Computed values

Crystal & Case & Method & Remark & Result \\
\hline
hydroxylated α-quartz SiO$_2$(0001) (9.7 geminal silanols/nm²) & etch step (*O)2SiF(OH) + HF(g) + NH3(g) → (*O)2SiF2 + H2O(g) + NH3(g) (HF replacing OH, with NH3 as the proton's relay), 1.44 nm² surface cell & rev-vdW-DF2//r²SCAN+rVV10 & not checked against measurements; a lower adsorbed state, with the proton already passed, may exist; a proton is already shared or passed in the adsorbed state & coadsorption energy E$_{coads}$ of both reactant molecules (negative = bound) -1.28 eV \\
(111)-oriented silicon in which every top surface atom carries one H atom & etch step (*Si)GeH(OH)2 + HF(g) + H2O(g) → *SiH + GeHF(OH)2(g) + H2O(g) (HF breaking the last Ge-Si back bond, with H2O as the proton's relay), 1.15 nm² surface cell & HSE06-D3(BJ)//r²SCAN+rVV10 with a ωB97M-V cluster correction & not checked against measurements & coadsorption energy E$_{coads}$ of both reactant molecules (negative = bound) -1.01 eV; reaction energy ΔE$_r$ (free reactants → free products) -0.20 eV; E(adsorbed products) − E(separated reactants) -0.91 eV; ΔE$_{des}$ for removal of both gas-phase products 0.71 eV \\
(110)-oriented germanium in which every top surface atom carries one H atom & etch step (*Ge)(*GeH)2GeH + H2O(g) + H2O(g) → (*Ge)(*GeH)GeH(OH) + *GeH2 + H2O(g) (H2O breaking the Ge-Ge chain bond, with a second H2O as the proton's relay), 1.36 nm² surface cell & HSE06-D3(BJ)//r²SCAN+rVV10 with a ωB97M-V cluster correction & not checked against measurements & coadsorption energy E$_{coads}$ of both reactant molecules (negative = bound) -0.49 eV; reaction energy ΔE$_r$ (free reactants → free products) 0.97 eV; E(adsorbed products) − E(separated reactants) 0.64 eV; E$_{des}$ of the gaseous product 0.33 eV \\
InP(100)-(2×2), ending in P dimers with one H each & etch step *In + *PH + HF(g) + H2O(g) → *In-F + *PH-H + H2O(g) (HF splitting its H-F bond over In and PH, with H2O as the proton's relay), 1.39 nm² surface cell & HSE06-D3(BJ)//r²SCAN+rVV10 & not checked against measurements & coadsorption energy of the two molecules before reaction (negative = bound) -1.00 eV; reaction energy ΔE = E(separated products) − E(separated reactants) -0.35 eV; reaction energy to the adsorbed products, referenced to the separated reactants, excluding desorption -0.81 eV; E$_{des}$(product) 0.45 eV \\
β-Si3N4(0001) with 6.0 NH2 and 6.0 NH per nm² & etch step (*N)2(*NH)Hf(NH2) + HF(g) + H2O(g) → (*N)2(*NH)HfF + H2O(g) + NH3(g) (HF replacing NH2, with H2O as the proton's relay; Hf in place of the reacting Si atom; the site also has a dative bond to *NH), 1.50 nm² cell & rev-vdW-DF2//r²SCAN+rVV10 & not checked against measurements; a lower adsorbed state, with the proton already passed, may exist & coadsorption energy E$_{coads}$ of both reactant molecules (negative = bound) -1.22 eV \\
Si$_{0.5}$Ge$_{0.5}$(100) with each Si–Ge dimer capped by OH at Si and H at Ge, alternating sides along the row & etch step (*Ge)(*GeH)(*Si)Si(OH) + HF(g) + HF(g) → (*Ge)(*Si)SiF(OH) + *GeH2 + HF(g) (HF breaking the Si-Ge dimer bond, with a second HF as the proton's relay), central Si, starting bonds to O/Si/Ge/Ge = 1.66/2.36/2.40/2.46 Å, dissociation of the 2.46 Å bond, 1.22 nm² per cell & RPBE//r²SCAN+rVV10 & not checked against measurements; one random arrangement of the alloy & coadsorption energy E$_{coads}$ of both reactant molecules (negative = bound) -0.71 eV; reaction energy ΔE$_r$ (free reactants → free products) -0.83 eV; energy of reaction for the most favourable site examined, with reactants and products at infinite separation -0.92 eV; E(adsorbed products) − E(separated reactants) -1.01 eV; E$_{des}$ of the gaseous product 0.18 eV \\
GaN(0001), with three F for every four top Ga atoms & etch step *GaF2 + *N + HF(g) + HF(g) → *GaF2-F + *N-H + HF(g) (HF splitting its H-F bond over GaF2 and N, with a second HF as the proton's relay), 1.05 nm² cell & rev-vdW-DF2//r²SCAN+rVV10 & not checked against measurements; the polar slab has an unscreened field & coadsorption energy of the two molecules before reaction (negative = bound) -2.10 eV \\
hydroxylated monoclinic HfO2(-111), with 2.3 terminal OH, 2.3 bridging OH and 2.3 H2O per nm² & etch step *Hf + *OH + HF(g) + H2O(g) → *Hf-F + H2O(g) + H2O(g) (HF turning OH into H2O, with H2O as the proton's relay), 1.31 nm² cell & r²SCAN+rVV10 & not checked against measurements & coadsorption energy of the two molecules before reaction (negative = bound) -1.84 eV; reaction energy ΔE = E(separated products) − E(separated reactants) -0.33 eV; energy of reaction at the most favorable site found, from isolated reactants to desorbed products -0.50 eV; reaction energy to the adsorbed products, referenced to the separated reactants, excluding desorption -2.30 eV \\